[BEEF-vdW] ScCu2O4 (space group I41/a), neutral Cu vacancy, 28-atom cell, from the pure elements (remark: doubtful: it includes the strain energy of another functional's geometry): E_form = 2.04 eV
[HSE] Sc2PAs (space group R-3m), neutral P vacancy, 28-atom cell, from the pure elements (remark: doubtful: it includes the strain energy of another functional's geometry): E_form = 3.40 eV
[HSE] trigonal RbHgBiBr6 (space group P312, #149), neutral F interstitial, vs. pure elements, 27 atoms/cell (remark: doubtful: it includes the strain energy of another functional's geometry): E_form = -1.11 eV
[r2SCAN+SOC] tetragonal Ba2Mg4Sn3Bi (space group P-4m2, #115), neutral Mg-site vacancy (site 2 of 3), vs. pure elements, 30 atoms/cell (remark: doubtful: it includes the strain energy of another functional's geometry): E_form = 1.84 eV
[HSE] rhombohedral InAl3P3Sb (space group R3m, #160), neutral Al-site vacancy (next to 1 P and 3 Sb), vs. pure elements, 32 atoms/cell (remark: doubtful: it includes the strain energy of another functional's geometry): E_form = 2.90 eV
[PET-OMAD-S (machine-learned potential)] monoclinic La2Ir2Cu (space group C2/m, #12), neutral Cu-site vacancy, vs. pure elements, 30 atoms/cell: E_form = 1.20 eV
[r²SCAN] tetragonal ScTi2InC (space group P4/mmm, #123), neutral C-site vacancy, vs. pure elements, 30 atoms/cell: E_form = 3.13 eV
[LDA] monoclinic PdAu3Cu3Sn5 (space group Cm, #8), neutral Cu-site vacancy (next to 1 Au, 1 Cu, 1 Pd and 5 Sn), vs. pure elements, 36 atoms/cell (remark: doubtful: it includes the strain energy of another functional's geometry): E_form = 0.42 eV
[LDA] tetragonal CaCuBN (space group P4/nmm, #129), neutral Cu-site vacancy, vs. pure elements, 32 atoms/cell (remark: doubtful: it includes the strain energy of another functional's geometry): E_form = 1.18 eV
[r²SCAN] tetragonal Pd6ZnBi (space group P4/mmm, #123), neutral Zn-site vacancy, vs. pure elements, 32 atoms/cell: E_form = 2.73 eV
[r2SCAN+SOC] orthorhombic Zr5Ti5Ge6 (space group Amm2, #38), neutral antisite Ge on the Ti sublattice (8-fold site), vs. pure elements, 32 atoms/cell (remark: doubtful: it includes the strain energy of another functional's geometry): E_form = 2.28 eV
[r²SCAN] tetragonal Sc4MoAl3 (space group I4/mmm, #139), neutral Sc-site vacancy, vs. pure elements, 32 atoms/cell: E_form = 3.10 eV
[HSE] tetragonal NbRu2Pt (space group P4/mmm, #123), neutral Pt-site vacancy, vs. pure elements, 32 atoms/cell (remark: doubtful: it includes the strain energy of another functional's geometry): E_form = 4.64 eV
[r2SCAN+rVV10] rhombohedral Ba2La2NiTe2O12 (space group R-3, #148), neutral O-site vacancy (next to 1 Te), vs. pure elements, 38 atoms/cell (remark: doubtful: it includes the strain energy of another functional's geometry): E_form = 2.82 eV
[HSE06+D3(BJ)] Ga2Se3 (space group C2/m), neutral Se vacancy (site 3 of 3), 30-atom cell, Ga-rich (remark: doubtful: it includes the strain energy of another functional's geometry): E_form = 0.67 eV
[rev-vdW-DF2] orthorhombic Rh2Cd5 (space group Pbam, #55), neutral Ar interstitial, 28-site supercell, μ_Rh at the Rh-rich limit (remark: doubtful: it includes the strain energy of another functional's geometry): E_form = 4.04 eV
[r²SCAN] orthorhombic WIr2Rh (space group Amm2, #38), neutral antisite W on the Rh sublattice, vs. pure elements, 32 atoms/cell: E_form = 0.34 eV
[GGA-PBEsol] SrIr2Si2 (space group I4/mmm), neutral N interstitial, 25-atom cell, from the pure elements: E_form = -1.43 eV
[SCAN+rVV10] orthorhombic InGa3Sb4 (space group Pmm2, #25), neutral antisite Ga on the Sb sublattice (next to 4 Ga), vs. pure elements, 32 atoms/cell (remark: doubtful: it includes the strain energy of another functional's geometry): E_form = 1.16 eV
[MACE-MPA-0+D3(BJ) (machine-learned potential)] tetragonal RbScF2Cl2 (space group P4/mmm, #123), neutral Cl-site vacancy, vs. pure elements, 24 atoms/cell: E_form = 3.90 eV
[r2SCAN+D3(BJ)-ATM] tetragonal Mo4Ge3Si5 (space group P4mm, #99), neutral Si-site vacancy (site 5 of 5), vs. pure elements, 48 atoms/cell: E_form = 3.06 eV
[MACE-MPA-0+D3(BJ) (machine-learned potential)] monoclinic Cu2HgSnS2Se2 (space group C2, #5), neutral antisite Sn on the Hg sublattice, vs. pure elements, 32 atoms/cell: E_form = 0.15 eV
[PET-MAD-S 1.6 (machine-learned potential)] hexagonal Mg2Ag3Cd3 (space group P-6m2, #187), neutral Cd-site vacancy, vs. pure elements, 24 atoms/cell: E_form = 0.74 eV
[GGA-PBEsol] rhombohedral Cd3Hg2SeTe4 (space group R3m, #160), neutral Cd-site vacancy (next to 1 Se and 3 Te), vs. pure elements, 40 atoms/cell: E_form = 2.23 eV